V2Mo5 (C2/m), (001) surface, 13.6 Å film by hybrid DFT (HSE06) -> density of electronic states g(E) within roughly 0.2 eV on either side of the Fermi level 0.508 states/eV per atom
ZrNbMo₂Cr₄C₄ (#107) by OFR2 -> density of electronic states g(E) within roughly 0.4 eV on either side of the Fermi level 0.639 states/eV per atom
Y₂TeSe (#99), (110) facet, 8.7 Å thick film by vdW-DF3-opt1 -> density of electronic states g(E) within roughly 0.2 eV on either side of the Fermi level 0.479 states/eV per atom
Hf₃GaN (#63), (110) facet, 6.4 Å thick film by DFT (r2SCAN) -> surface energy σ 2.30 J m⁻²